Computed values

crystal & space group & method & width of hyperbolic range [eV] & mean interband ε2 from 800 to 2500 nm \\
\hline
Ni5SbAs & P4/mmm & DFT-r2SCAN & 0.00 & 30 \\
HfCu6Zn5 & Cmmm & DFT-r2SCAN & 0.00 & 44 \\
ZrIrIn2 & Cmcm & DFT-r2SCAN & 0.00 & 34 \\
CoTh2Br2 & C2/m & r2SCAN+rVV10 & 0.14 & 9.1 \\
CaCuP2 & Cmcm & DFT-r2SCAN & 1.47 & 8.9 \\
Ca6Pd5 & Immm & DFT-r2SCAN & 0.00 & 43 \\
Mg5Rh2Ag & Pbam & DFT-r2SCAN & 0.00 & 33 \\
YAu3Zn9 & C2/m & DFT-r2SCAN & 0.00 & 57 \\